First-principles data

V5Si3 in I4/mcm, interstitial He
functional: r2SCAN meta-GGA
remark: in a cell of 16 atoms
interstitial helium binding energy: -3.86 eV
relaxation volume of one He interstitial: 5.8 Å³

NbPd4Pt4 in I4/mmm, interstitial He
functional: r2SCAN meta-GGA
interstitial helium binding energy: -3.79 eV
relaxation volume of one He interstitial: 10.0 Å³
change in total cell magnetisation on addition of one helium atom: 0.00 μB

CNTi2 in R-3m, No. 166, helium interstitial
functional: DFT (PBEsol)
interstitial helium binding energy: -4.89 eV
relaxation volume of one He interstitial: 6.0 Å³
change in total cell magnetisation on addition of one helium atom: 0.00 μB

Gd2MgPtO6 in P21/c, interstitial He
functional: r2SCAN meta-GGA
remark: in a cell of 20 atoms
interstitial helium binding energy: -1.91 eV
relaxation volume of one He interstitial: 4.1 Å³

tantalum diphosphide in C2/m, No. 12, helium interstitial
functional: r2SCAN meta-GGA
remark: in a cell of 18 atoms
interstitial helium binding energy: -2.75 eV
relaxation volume of one He interstitial: 5.8 Å³

Ag2CuSbTe4 in I-42m, No. 121, helium interstitial
functional: r2SCAN+rVV10
interstitial helium binding energy: -0.44 eV
relaxation volume of one He interstitial: 4.1 Å³
change in total cell magnetisation on addition of one helium atom: 0.00 μB

Hf5Si3N in P63/mcm, interstitial He
functional: r2SCAN meta-GGA
interstitial helium binding energy: -3.58 eV
relaxation volume of one He interstitial: 6.5 Å³
change in total cell magnetisation on addition of one helium atom: 0.00 μB

Au2CaO4 in I4_1/a, No. 88, helium interstitial
functional: r2SCAN meta-GGA
interstitial helium binding energy: -1.53 eV
relaxation volume of one He interstitial: 7.7 Å³
change in total cell magnetisation on addition of one helium atom: 0.00 μB

NbPSc in Pnma, No. 62, helium interstitial
functional: r2SCAN meta-GGA
remark: in a cell of 24 atoms
interstitial helium binding energy: -2.24 eV
relaxation volume of one He interstitial: 4.0 Å³

N5Sc6 in C2/m, No. 12, helium interstitial
functional: r2SCAN meta-GGA
remark: in a cell of 22 atoms
interstitial helium binding energy: -2.39 eV
relaxation volume of one He interstitial: 4.0 Å³

Sc5SbTe5 in C2/m, interstitial He
functional: r2SCAN meta-GGA
interstitial helium binding energy: -0.35 eV
relaxation volume of one He interstitial: 4.8 Å³
change in total cell magnetisation on addition of one helium atom: 0.00 μB

STi2 in Pnnm, No. 58, helium interstitial
functional: r2SCAN meta-GGA
interstitial helium binding energy: -2.50 eV
relaxation volume of one He interstitial: 6.7 Å³
change in total cell magnetisation on addition of one helium atom: 0.00 μB

hexagonal nickel(II) sulfide, helium interstitial
functional: r2SCAN meta-GGA
interstitial helium binding energy: -2.26 eV
relaxation volume of one He interstitial: 6.8 Å³
change in total cell magnetisation on addition of one helium atom: 0.00 μB

Ba2La4CuPtO10 in Cmmm, interstitial He
functional: r2SCAN meta-GGA
interstitial helium binding energy: -1.03 eV
relaxation volume of one He interstitial: 4.2 Å³
change in total cell magnetisation on addition of one helium atom: 0.00 μB

AgCu7 in Pmmm, No. 47, helium interstitial
functional: r2SCAN meta-GGA
interstitial helium binding energy: -3.25 eV
relaxation volume of one He interstitial: 12.6 Å³
change in total cell magnetisation on addition of one helium atom: 0.00 μB

Hf2N3Sc in P-3m1, No. 164, helium interstitial
functional: r2SCAN meta-GGA
interstitial helium binding energy: -3.61 eV
relaxation volume of one He interstitial: 5.2 Å³
change in total cell magnetisation on addition of one helium atom: 0.00 μB